First-principles data

[hybrid DFT (HSE06)] ordered Hf0.5Zr0.5O2 (space group Pc), complex formed by a W-on-Hf substitution and an Al-on-Hf substitution, polar orthorhombic phase, Hf and Zr in alternate (001) planes, charge 0, spin 1/2, about C1 symmetry, nucleus: Zr with 7 O at 2.06 to 2.27 Å, 3.39 Å from the atom with the most spin (remark: hardly checked against measurements for such a metal; the isotropic part lacks core polarization): ⁹¹Zr dipolar hyperfine term T (A∥ = a_iso + 2T) = -0.75 MHz
[hybrid DFT (HSE06)] m-ZrO2, complex formed by an O vacancy and a Sc-on-Zr substitution, charge 0, spin 1/2, on the O site with 3 Zr at a mean 2.09 Å, about C1 symmetry, nucleus: Zr with 6 O at 2.04 to 2.26 Å, 3.45 Å from the atom with the most spin (remark: hardly checked against measurements for such a metal; the orbital term is left out, and may be large; the isotropic part lacks core polarization): ⁹¹Zr dipolar hyperfine term T (A∥ = a_iso + 2T) = -11.4 MHz
[r2SCAN on HSE06 geometries] ZrSiO4 (space group I41/amd), F on O's site next to P on Si's site, charge -1, spin 1/2, about C1 symmetry, nucleus: Zr with 7 O at 2.14 to 2.33 Å and 1 F at 2.18 Å, with the most spin (remark: hardly checked against measurements for such a metal; this charge is never the stable one; the orbital term is left out, and may be large; the isotropic part lacks core polarization; in a test radical the isotropic part was over 25% off the all-electron value): ⁹¹Zr dipolar hyperfine term T (A∥ = a_iso + 2T) = 9.75 MHz
[hybrid DFT (HSE06)] monoclinic HfO2, complex formed by a Zr-on-Hf substitution and a Mg-on-Hf substitution, charge -1, spin 1/2, about C1 symmetry, nucleus: Zr with 7 O at 1.97 to 2.32 Å, part of the defect, 4.33 Å from the atom with the most spin (remark: this charge is never the stable one; the isotropic part lacks core polarization): ⁹¹Zr dipolar hyperfine term T (A∥ = a_iso + 2T) = -0.15 MHz
[r2SCAN on HSE06 geometries] cubic Y2O3 (space group Ia-3), complex formed by an Y vacancy and a Zr-on-Y substitution, charge -1, spin 1/2, on the Y site with 6 O at a mean 2.28 Å and the Y site with 6 O at a mean 2.28 Å, about C1 symmetry, nucleus: Zr with 6 O at 1.98 to 2.28 Å, part of the defect, 5.71 Å from the atom with the most spin (remark: this charge is never the stable one; the isotropic part lacks core polarization; in a test radical the isotropic part was over 25% off the all-electron value): ⁹¹Zr dipolar hyperfine term T (A∥ = a_iso + 2T) = -0.03 MHz
[r2SCAN on HSE06 geometries] alpha-quartz SiO2 (space group P3221), C on O's site next to Zr on Si's site, charge +1, spin 1/2, about C1 symmetry, nucleus: Zr with 5 O at 1.89 to 2.58 Å and 1 C at 2.13 Å, part of the defect, 2.13 Å from the atom with the most spin (remark: a lower, rearranged state exists; the isotropic part lacks core polarization; in a test radical the isotropic part was over 25% off the all-electron value): ⁹¹Zr dipolar hyperfine term T (A∥ = a_iso + 2T) = -4.70 MHz